La3Os2O10 [C2/m] | r2SCAN | mean Bader charge (La) 2.23 e | mean Bader charge (Os) 2.31 e | mean Bader charge (O) -1.13 e
Ga3CrTi4 [I4/mmm, no. 139] | r2SCAN | mean Bader charge (Ti) 1.05 e | mean Bader charge (Cr) -0.71 e | mean Bader charge (Ga) -1.16 e
SrCeAs2O8 [I-4, no. 82] | r2SCAN | mean Bader charge (Sr) 1.67 e | mean Bader charge (Ce) 2.53 e | mean Bader charge (As) 2.85 e | mean Bader charge (O) -1.24 e
Hg2Rb3F9 [P-3m1, no. 164] | r2SCAN | mean Bader charge (Rb) 0.92 e | mean Bader charge (Hg) 1.54 e | mean Bader charge (F) -0.65 e
Bi2InAu2 [P63/mmc, no. 194] | r2SCAN+rVV10 | mean Bader charge (Au) -0.70 e | mean Bader charge (In) 0.60 e | mean Bader charge (Bi) 0.40 e
YRuGa4 [Pmma] | r2SCAN | mean Bader charge (Y) 1.65 e | mean Bader charge (Ru) -1.07 e | mean Bader charge (Ga) -0.14 e
Cu4TlF7 [Immm, no. 71] | r2SCAN+U | mean Bader charge (Tl) 0.91 e | mean Bader charge (Cu) 1.11 e | mean Bader charge (F) -0.76 e
BiBr2Cl [C2/m] | r2SCAN+rVV10 | mean Bader charge (Bi) 1.59 e | mean Bader charge (Br) -0.50 e | mean Bader charge (Cl) -0.59 e
Ba7Sb4O [C2/m] | r2SCAN+rVV10 | mean Bader charge (Ba) 1.29 e | mean Bader charge (Sb) -1.90 e | mean Bader charge (O) -1.44 e
Sn2Ga5In4 [P2/m, no. 10] | r2SCAN | mean Bader charge (In) 0.18 e | mean Bader charge (Ga) -0.13 e | mean Bader charge (Sn) -0.04 e
SnY2Ge2 [Cmmm, no. 65] | r2SCAN | mean Bader charge (Y) 1.59 e | mean Bader charge (Sn) -0.91 e | mean Bader charge (Ge) -1.13 e
C36H16F10O2 [P-1, no. 2] | r2SCAN+rVV10 | mean Bader charge (C) 0.22 e | mean Bader charge (H) 0.08 e | mean Bader charge (O) -1.15 e | mean Bader charge (F) -0.68 e
Mg2Pd5In [Pbam] | r2SCAN | mean Bader charge (Mg) 1.61 e | mean Bader charge (Pd) -0.75 e | mean Bader charge (In) 0.52 e
Ga3InSc5 [P63/mcm, no. 193] | r2SCAN | mean Bader charge (Sc) 1.34 e | mean Bader charge (In) -0.76 e | mean Bader charge (Ga) -1.99 e
Cr3Fr2Se6 [C2/m, no. 12] | r2SCAN+rVV10 | mean Bader charge (Fr) 0.79 e | mean Bader charge (Cr) 1.26 e | mean Bader charge (Se) -0.89 e
Hf3Al3C5 [P63/mmc] | r2SCAN | mean Bader charge (Hf) 2.03 e | mean Bader charge (Al) 2.38 e | mean Bader charge (C) -2.65 e
Ni10ScLa [Pmmm, no. 47] | r2SCAN | mean Bader charge (La) 1.44 e | mean Bader charge (Sc) 1.68 e | mean Bader charge (Ni) -0.31 e
LiUCl6 [C2] | r2SCAN+rVV10 | mean Bader charge (Li) 0.92 e | mean Bader charge (U) 2.51 e | mean Bader charge (Cl) -0.57 e
IrTiGe [Ima2, no. 46] | r2SCAN | mean Bader charge (Ti) 1.47 e | mean Bader charge (Ir) -1.14 e | mean Bader charge (Ge) -0.33 e
GdO2H2Cl [Pnma, no. 62] | r2SCAN+rVV10 | mean Bader charge (Gd) 2.22 e | mean Bader charge (O) -1.31 e | mean Bader charge (H) 0.59 e | mean Bader charge (Cl) -0.77 e
boralsilite (Al16Si2B6O37) | r2SCAN | mean Bader charge (Al) 2.59 e | mean Bader charge (Si) 3.35 e | mean Bader charge (B) 2.44 e | mean Bader charge (O) -1.70 e
ZnSO4·H2O [C2/c, no. 15] | r2SCAN | mean Bader charge (Zn) 1.48 e | mean Bader charge (H) 0.66 e | mean Bader charge (S) 4.10 e | mean Bader charge (O) -1.38 e
Ga2RuV5 [P-4m2, no. 115] | r2SCAN | mean Bader charge (V) 0.57 e | mean Bader charge (Ru) -1.29 e | mean Bader charge (Ga) -0.78 e
Sn3AuAs [C2/m, no. 12] | r2SCAN+rVV10 | mean Bader charge (Au) -1.04 e | mean Bader charge (Sn) 0.56 e | mean Bader charge (As) -0.64 e